First-principles data

CuPtLa₂Ge₂ (No. 187) by SOGGA -> ΔE_f -0.86 eV/atom
NbIr3 (P63/mmc), on the lattice of WIr3 by PET-OMat-S (machine-learned potential) -> lowest zone-center optical phonon frequency (negative if imaginary) 106.5 1/cm